compound  symmetry  functional  remark  formation energy [eV per atom]
SnWO5  Pm  DFT (PBEsol)  doubtful: it includes the strain energy of another functional's geometry  -1.8